| crystal | symmetry | case | functional | remark | result |
|---|---|---|---|---|---|
| fluorite CaF$_{2}$ | - | Cr$_\text{i}$ | r2SCAN with HSE06 band edges | a lower state may be missing; less sure for a partly filled d or f shell; the host's gap may be too narrow | (+/-) CTL above the VBM 8.22 eV; (+/-) CTL below the CBM 1.22 eV; (-/3-) CTL above the VBM 8.76 eV; (-/3-) CTL below the CBM 0.69 eV |
| α-cristobalite SiO$_{2}$(101) surface with 2.4 OSi(CH3)3 and 2.4 OH groups per nm² | - | C atom (in C5H5F3O2; bonded to 2 C and O) of reacted trifluoroacetylacetone (enol) (turned into C6H8F3O2 (with CH3 from the slab, on Si)), at a coverage of 0.61/nm² | HSE06 ΔSCF on r2SCAN+rVV10 geometries | not checked against measurements; one of several forms of this termination; other products may be lower | core-level C 1s binding-energy shift (relative to C bonded to O and 2 C in gaseous Htfac, 1.31, 1.38 and 1.48 Å from its heavy neighbours) -2.36 eV |
| cubic C1 Zr1 | Fm$\bar{3}$m | solute Re atoms, rich limits from the elemental reference phases or the onset of spontaneous vacancy formation, neglecting secondary compound phases | RPBE on r2SCAN geometries | the same calculation in r2SCAN missed its lab check; this route is in doubt | equilibrium activation energy for diffusion by the Zr vacancy mechanism, relative to its most stable site (Zr-rich limit) 10.21 eV; equilibrium activation energy Q for diffusion via Zr vacancies in the C-rich limit, measured from its lowest-energy site 9.34 eV |
| TaC | Fm-3m | V on Ta's site, rich limits set by the pure elements or spontaneous vacancies, ignoring other compounds | PBEsol on r2SCAN geometries | not checked against measurements | solution energy of V under Ta-rich conditions, relative to bulk V -0.38 eV; solution energy of V under C-rich conditions, relative to bulk V -0.81 eV |
| cubic In$_{2}$O$_{3}$ | - | Te$_\text{O}$, total magnetic moment 0 μB for q = +4 and 1 μB for q = +3 | DFT (r2SCAN) | it has rearranged away from the named sites; one charge is never the lowest (negative U); such energies were too low in their lab check | vertical defect-to-conduction-band transition energy, initial charge +3 1.54 eV |
| amorphous In-Zn oxide (In:Zn = 1:2) | - | In atom (bonded to 7 O at 2.16 to 2.49 Å), defect-free, quenched sample 3 | LAK on r2SCAN geometries | such values missed their lab check, which had only other elements; a learned potential made the glass | C_Q(¹¹⁵In) 116 MHz |
| amorphous gallium-zinc oxide (1:2 Ga:Zn) | - | O atom (bonded to 3 Zn; 3.07 Å from the defect) at an O vacancy (charge 0; the missing O was bonded to 1 Ga and 3 Zn; nearest metals Zn at 1.7 Å, Zn at 1.8 Å, Zn at 1.9 Å, Ga at 3.0 Å and Zn at 3.2 Å) | DFT (r2SCAN) | not checked against measurements; a learned potential made the glass; includes a lasting rearrangement of the glass; with the core hole its sign may differ | O 1s BE shift (initial state only) vs. mean O BE of the defect-free film -0.82 eV; initial-state chemical shift of the O 1s XPS binding energy from the same atom's defect-free value -0.08 eV |
| excess Ag atom in non-crystalline La$_{2}$Si$_{2}$O$_{7}$ | - | 0 charge state, average over supercells | DFT (r2SCAN) | not checked against measurements; a learned potential made the glass | barrier to diffuse 10 Å from its lowest-energy site 1.83 eV |
| single Mo-for-Ti substitution 4.2 Å deep in the Si-terminated C49-TiSi$_{2}$(021) slab | - | a < c < b setting | r2SCAN+rVV10 on rescaled rev-vdW-DF2 geometries | the same calculation in rev-vdW-DF2 missed its lab check on pure metals; the real surface would probably be partly covered by its own adatoms | E$_{sub}$ (Mo replacing Ti, solid Mo and Ti as references) 0.98 eV; E$_{seg}$ (vs. equivalent site 4.5 Å deep, negative when this site is preferred) -0.09 eV |
| InAlP2 (P-4m2) with Zn on 6.25% of the Al sites (6.8×10²⁰ cm⁻³) | - | ordered alloy, periodic array of neutral dopants, at the undoped r2SCAN lattice, no spin-orbit coupling | HSE06 on r2SCAN geometries | not checked against measurements | Fermi energy measured down from the top of the valence band in the dopant-free host with as many holes and a uniform neutralizing background 0.233 eV |
| hexagonal Al1 C1 V2 | P6$_{3}$/mmc | Cl bound to the C vacancy | PBEsol on rescaled r2SCAN geometries | not checked against measurements | log10 of the vacancy-to-host-atom ratio at which half of the chlorine is trapped at 100 °C -31.2; log10 of the vacancy-to-host-atom ratio at which half of the chlorine is trapped at 400 °C -17.5; log10 of the vacancy-to-host-atom ratio at which half of the chlorine is trapped at 800 °C -11.1 |
| cubic Ni3 Si1 | Pm$\bar{3}$m | P$_\text{i}$, 1 bar P2 atmosphere, in the absence of compound formation | RPBE on rescaled r2SCAN geometries | not checked against measurements; the small cell strains the interstitial, raising its energy | log10 of the equilibrium concentration of dissolved P in atoms per host atom at 100 °C -29.1; log10 of the equilibrium concentration of dissolved P in atoms per host atom at 400 °C -18.0; log10 of the equilibrium concentration of dissolved P in atoms per host atom at 800 °C -12.8 |
| 4H-SiC (P63mc) with Mn on 1.56% of the Si sites (7.6×10²⁰ cm⁻³) | - | periodic array of neutral dopants, site beside 4 C (quasi-cubic), at the undoped r2SCAN lattice, site symmetry 3m | DFT (r2SCAN) | not checked against measurements; another form is close in energy, and other methods may prefer it | mean radius R$_{1}$ of the first coordination shell of Mn 1.966 Å; smallest first-neighbour distance around manganese 1.962 Å; maximum nearest-neighbour distance of Mn 1.967 Å; displacement of the Mn atom from its ideal lattice site 0.04 Å; magnetic moment per dopant atom 3 Bohr magnetons; mean NN distance d$_{NN}$ of the replaced atom (undoped host) 1.885 Å |
| amorphous In-Ga oxide (In:Ga = 1:1) | - | Ga atom (bonded to 4 O; 3.55 Å from the defect) at an O vacancy (charge 0; the missing O was bonded to 1 In and 2 Ga; nearest metals In at 1.5 Å, Ga at 1.8 Å, Ga at 2.5 Å, Ga at 3.0 Å and Ga at 3.6 Å) | DFT (r2SCAN) | such values missed their lab check; a learned potential made the glass | nuclear quadrupole coupling constant C_Q of ⁷¹Ga 14.7 MHz; η$_{Q}$ 0.67 |
| the aqueous conversion of [Mn(C6H5O7)(OH)(H2O)4]²⁻ (distorted octahedral, sextet, ligand bound by 1 carboxyl O, protonated at alcohol O) to [Mn(C6H5O7)(OH)]²⁻ (tetrahedral, sextet, ligand bound by 1 alcohol OH and 2 carboxyl O, protonated at coordinated alcohol O) | - | balanced by liquid water; ligand, in any protonation state: citrate | PBE0-D3(BJ)/SMD//B3LYP-D4 with no outer waters | not checked against measurements | ΔG⦵ at 25 °C -37.6 kJ/mol |
| tetragonal SrTiO$_{3}$ | I4/mcm | Os$_\text{Ti}$, charge 0, spin 1, about C1 symmetry, nucleus: Ti with 6 O at 1.89 to 2.02 Å, 3.94 Å from the atom with the most spin | r2SCAN on HSE06 geometries | some of the distortion may be the host's own | Voronoi spin population of the atom 0.024 electrons |
| product complex of the gas-phase ligand exchange Cu(dmap)2 + AlCl3 → Cu(dmap)Cl + Al(dmap)Cl2 | - | doublet; dmap: 1-dimethylamino-2-propoxide | ωB97X-D3(BJ) | - | Al–O distance (bond formed in the reaction) 1.82 Å; Mayer bond order (MBO) of the Al–O bond created during the reaction 1.15 |
| hydroxylated monoclinic HfO2(-111), with 2.3 terminal OH, 2.3 bridging OH and 2.3 H2O per nm² | - | Cl atom (bonded to Mo; accepting 2 H bonds from O) of intact adsorbed MoO2Cl2, coverage 0.76 per nm² | r2SCAN ΔSCF on r2SCAN+rVV10 geometries | not checked against measurements; a bond of the surface opens | Cl 2p3/2 core-electron binding energy shift (ΔCEBE) relative to Cl bound to Mo in an isolated MoO$_{2}$Cl$_{2}$ molecule -3.50 eV; initial-state component of the Cl 2p3/2 binding energy shift with respect to Cl bound to Mo in gaseous MoO$_{2}$Cl$_{2}$ -2.21 eV; screening contribution to the Cl 2p3/2 binding energy shift with respect to Cl bound to Mo in gaseous MoO$_{2}$Cl$_{2}$ -1.29 eV |
| cubic ordered Ga$_{0.75}$Al$_{0.25}$P | P$\bar{4}$3m | C$_\text{i}$, chemically ordered alloy | DFT (r2SCAN) | - | C–P nearest-neighbour bond length for charge +2 1.75 Å; C–P nearest-neighbour bond length for charge +1 1.77 Å; C–P nearest-neighbour bond length for charge 0 1.70 Å; C–P nearest-neighbour bond length for charge -1 1.75 Å |
| trigonal LiNbO$_{3}$ | - | Ar$_\text{i}$, growth conditions chosen to minimise the dopant's formation energy, Ar chemical potential 0 eV referenced to the element | r2SCAN with HSE06 band edges | a lower state may be missing; not checked against measurements | E$_{form}$ at the VBM (q = +1) 3.02 eV |
| Mg1 O1 | - | nearest-neighbor Ga$_\text{Mg}$–F$_\text{O}$ pair, charge +1, spin 1/2, about C4v symmetry, nucleus: Mg with 1 F at 1.95 Å and 5 O at 1.99 to 2.10 Å, 4.49 Å from the atom with the most spin | r2SCAN on HSE06 geometries | this charge is never the stable one | ²⁵Mg quadrupolar coupling constant C$_{Q}$ -3.27 MHz; Voronoi spin population of the atom 0.004 electrons |
| Si–Si bond rupture in aqueous medium with OH⁻ as the etching species (silicon represented by the cluster Si(SiH$_{3}$)F$_{2}$–SiH$_{3}$) | - | +1 explicit H₂O, etchant 1 mol/L, alternative associative pathway (not the lowest-barrier one found) | PBE0-D3(BJ)/SMD//B3LYP-D4 | this method missed its lab check; rough, as a constrained structure stands in for a saddle; with so few waters the barrier may be far off | ΔG‡(25 °C, largest rise from reactants or any earlier minimum) 40.6 kJ/mol |
| rutile GeO$_{2}$ | P4$_{2}$/mnm | Zn$_\text{Ge}$, total magnetic moment 3 μB for q = +1 and 2 μB for q = 0 | HISS | such values missed their lab check | lattice relaxation energy in charge state +1, starting from the relaxed structure of charge state 0 0.73 eV; Huang–Rhys S of the final charge state +1 after a vertical transition at the geometry of charge state 0 11; ħΩ (charge +1, +1/0 configuration coordinate) 52 meV; lattice relaxation energy in charge state 0, starting from the relaxed structure of charge state +1 0.81 eV; Huang–Rhys S of the final charge state 0 after a vertical transition at the geometry of charge state +1 12; ħΩ (charge 0, +1/0 configuration coordinate) 57 meV |
| cubic Ta | Im$\bar{3}$m | Hf$_\text{Ta}$ | DFT (PBEsol) | this method missed its lab check | trace of the relaxation volume tensor 3.1 Å3; rate of change of formation energy with (110) in-plane biaxial tensile strain -38 meV/%; strain derivative of the defect formation energy under uniaxial tension along [100] -11 meV/% |
| fifth transition state in the aqueous cleavage of the Si-N bond of Si(NH2)F2-NHSiH3 (a cluster model of silicon nitride) by H2F3⁻ | - | 3 further explicit waters, etchant at 1 mol/L, associative path; at this point: Si-N breaks | B3LYP-D4/C-PCM | - | silicon–nitrogen separation along the bond to the leaving group 3.163 Å; imaginary frequency (absolute value) 62 cm⁻¹ |
| amorphous mixed oxide of indium, gallium and zinc in the atomic proportions 3:1:1 | - | O vacancy holding one H (charge 0; as H on metal; the missing O was bonded to 2 In and 2 Zn; nearest metals Zn at 1.9 Å, In at 2.3 Å, In at 2.3 Å, Zn at 2.5 Å and Zn at 3.1 Å) | hybrid DFT (HSE06) | not checked against measurements; a learned potential made the glass; it may ionize in a larger cell | energy of charge state q minus the mean energy of states q−1 and q+1 (q is never stable when positive) 0.57 eV |
| bare TiN (100) substrate | - | C atom (bonded to 3 H and C) of intact adsorbed HNEtMe, at a coverage of 0.86/nm² | r2SCAN ΔSCF on r2SCAN+rVV10 geometries | its lab check passed, but had no case like this; the hole is probably overscreened in this small cell | C 1s binding energy (referenced to the Fermi level, calibrated to one measured line) 286.44 eV |
| α-phase Al$_{2}$O$_{3}$(0001) surface after hydroxylation, with an areal density of bridging OH of 15.3 nm⁻² | - | reaction O-H* + (O)2HfCl2* → (O)3HfCl* + HCl (later ligand exchange; following O-H* + HfCl4 → O-HfCl3* + HCl and then O-H* + O-HfCl3* → (O)2HfCl2* + HCl; the grafted Hf is bonded to two O and one OH of the surface), slab model with a 1.37 nm² lateral cell | HSE06-D3(BJ)//r2SCAN+rVV10 | not checked against measurements; may be largely strain | E$_{rxn}$ to fully separated products 2.40 eV; energy change of reaction up to the adsorbed products 1.97 eV; energy cost of desorbing the gaseous product from the surface 0.43 eV |
| SiHCl$_{3}$ adsorbed on the CO-precovered Si-terminated NiSi$_{2}$(111) surface (7.8 CO/nm²) | - | slab area 1.15 × 10⁻¹⁴ cm² per cell | RPBE//rev-vdW-DF2 | the same calculation in rev-vdW-DF2 missed its lab check on clean surfaces; the surface itself rearranges; the layer rearranges into a lower form than its reference; the layer is metastable | energy of adsorption (negative = exothermic) 0.19 eV; ΔE$_{ads}$ relative to the clean surface (positive = weaker adsorption) -0.04 eV |
| cubic B1 N1 | F$\bar{4}$3m | nearest-neighbor Vac$_\text{N}$–Be$_\text{B}$ pair, charge -1, spin 1/2, about Cs symmetry, nucleus: B with 4 N at 1.54 to 1.57 Å, 2.48 Å from the atom with the most spin, mean of 2 alike | r2SCAN on HSE06 geometries | - | boron-11 quadrupole coupling constant (QCC) -0.27 MHz; Voronoi spin population of the atom 0.018 electrons |
| gas-phase dissociative electron attachment e⁻ + TeCl(OSiMe3) → Te(OSiMe3)⁻ + Cl | - | - | CCSD(T)//ωB97X-D3(BJ) | not checked against measurements | minimum energy thermochemically required for the reaction at 0 K 0.63 eV |
| cubic Cd1 Se1 | F$\bar{4}$3m | (111)[11$\bar{2}$] shear loading, all other σ$_{ij}$ = 0 | DFT (r2SCAN) | - | Cd-Se bond length (most elongated bond of this type) under a shear strain of 17.5% 2.668 Å; Cd-Se bond length (most elongated bond of this type) under a shear strain of 21% 2.672 Å; Cd-Se bond length (most elongated bond of this type) under a shear strain of 24.5% 2.676 Å; Cd-Se bond length (most elongated bond of this type) under a shear strain of 28% 2.681 Å; Cd-Se bond length (most elongated bond of this type) under a shear strain of 31.5% 2.687 Å; Cd-Se bond length (most elongated bond of this type) under a shear strain of 35% 2.694 Å |